DFT results

DFT-PBEsol run on Mn3Fe9Co2Ni (Cm) (remark: doubtful) finished: net moment = 0.13 μB/atom
DFT-PBEsol run on Li2NiIn (F-43m), Co_Ni, 12.5% Co substitution finished: density of states within about 0.4 eV of the Fermi level = 0.489 states/eV per atom, spin polarisation near the Fermi level = -1.16 %, net spin moment of the cell = 0.130 μB, largest spin moment on one atom = 0.109 μB
vdW-DF2 run on NbCo2Ni (R-3m), (0001) surface, 6.2 Å film (remark: doubtful: it includes the strain energy of another functional's geometry) finished: surface energy = 2.11 J/m2
DFT-PBEsol run on Al5S8 (001) (F-43m), 4.9 Å thick finished: density of states within about 0.2 eV of the Fermi level = 0.394 states/eV per atom
DFT-PBEsol run on Sr2Ag2Ga (C2/c) (remark: without LO-TO splitting) finished: top optical phonon = 149 cm-1
rev-vdW-DF2 run on HfMo2O8 (P-3m1), nanosheet, 2 ML finished: electron affinity = 5.70 eV
HSE12 run on Sn2PtS6, V_S^× (next to 1 Pt and 2 Sn) in a sheet, 27-site supercell (remark: doubtful) finished: electron affinity = 4.41 eV
optB88-vdW run on ordered CaCu2Si0.5Ge0.5 (P-3m1) (remark: doubtful: it includes the strain energy of another functional's geometry) finished: energy of formation = -0.26 eV/atom
PBEsol+DMFT run on Mn3Ni (I4/mmm), Mo_Mn (site 1 of 2), sublattice concentration 1/24 finished: largest lasting moment of a d shell in the paramagnet = 1.127 μB, largest instantaneous moment of a d shell = 2.339 μB
DFT-PBEsol run on Mg3Cd2HgTe6 (Cm), neutral Hg-on-Te antisite (site 5 of 6), 36-atom cell, from the pure elements finished: defect formation energy = 2.12 eV
DFT (LDA) run on Ag3Te2 (101) (P-421m), 8.3 Å thick finished: density of states within about 0.2 eV of the Fermi level = 0.564 states/eV per atom
optB88-vdW run on Sr2AuGe3 (Fmmm), V_Au^×, 24-site supercell finished: density of states within about 0.4 eV of the Fermi level = 0.305 states/eV per atom
HISS run on SrCu2As2, (100)-oriented slab, ca. 11 Å thick, in the ordered crystal's own setting, outermost Cu sites occupied by Pd finished: work function = 4.37 eV
MS-B86bl run on Zr2O (P42/mnm) finished: calculated band gap = 0.00 eV
DFT-PBEsol run on FeIr2 (100) (C2/m), 14.0 Å thick (remark: not the ground state) finished: surface energy = 3.21 J/m2
MACE-MPA-0 (machine-learned potential) run on CaGa4O7 (C2/c), Se_O (site 1 of 4), sublattice concentration 1/14 finished: substitution energy = 4.13 eV
DFT-PBEsol run on Ca2Ir2GaGe (P4mm) finished: bulk modulus = 75 GPa
vdW-DF3-opt2 run on ordered In0.75Ga0.25As0.25Sb0.75 (R3m), Cd_In (next to 3 As and 1 Sb), sublattice concentration 1/12 finished: calculated gap between filled and empty levels = 0.000 eV
MACE-MPA-0 (machine-learned potential) run on Ti6ZnAs2 (P-62m) finished: elastic constant C44 = 85.52 GPa, Poisson's ratio (Hill average) = 0.330, longitudinal speed of sound in a polycrystal = 6.399 km/s, transverse speed of sound in a polycrystal = 3.227 km/s, elastic Debye temperature = 425.9 K
DFT-r2SCAN run on In4GaAl2As7 (Cm), V_As^× (site 2 of 7), vs. pure elements, 42 atoms/cell (remark: doubtful) finished: defect formation energy = 3.15 eV
DFT (LDA) run on ScNi2In (Fm-3m) finished: density of states within about 0.4 eV of the Fermi level = 0.632 states/eV per atom
DFT-HSE06 run on Pb3SnSe2Te2 (010) (Cm), 11.0 Å thick finished: calculated band gap = 0.92 eV
HISS run on InAl2B2As5 (010) (Cm), 5.6 Å thick finished: calculated band gap = 0.94 eV
DFT-HSE06 run on ordered Cu2SiTe1.5Se1.5 (P1) finished: calculated band gap = 1.20 eV
DFT-PBEsol run on YRe4Si2 (P42/mnm), Ge_Si, sublattice concentration 1/8 finished: substitution energy = 0.81 eV
PET-MAD-S 1.6 (machine-learned potential) run on RhPt (10-11) (R-3m), 9.4 Å thick finished: surface energy = 2.15 J/m2
SevenNet-l3i5 (machine-learned potential) run on Ti2B (C2/m) finished: energy of formation = -0.52 eV/atom
rMS-RPBEl run on Rh3In (100) (Pmmn), 9.0 Å thick finished: work function = 4.59 eV
DFT-r2SCAN run on WAlC2 (P3m1), Al_C^× (next to 1 Al and 3 W), 36-site supercell finished: mean outward shift of the defect site's first shell of neighbours = 0.218 Å, largest shift of a host atom = 1.365 Å
HSEsol run on MgCu4In (F-43m) finished: density of states within about 0.4 eV of the Fermi level = 0.331 states/eV per atom
DFT-PBEsol run on In2Al3GaAs4Sb2 (P1) (remark: doubtful: it relaxed to a cell whose proportions differ from the given one's by over 8%) finished: hole mass (harmonic mean over directions) = 0.105 m_e, shear modulus (Hill average) = 31.78 GPa, Young's modulus (Hill average) = 80.98 GPa, highest zone-centre vibration of the computed cell = 347.8 cm⁻¹, energy of mixing from InAl2As2Sb and InGa2As2Sb in the Cm structure = -2.041 meV/atom, Poisson's ratio (Hill average) = 0.274
DFT-PBEsol run on Rh3Ga (100) (I4/mmm), 3.8 Å thick finished: density of states within about 0.2 eV of the Fermi level = 1.546 states/eV per atom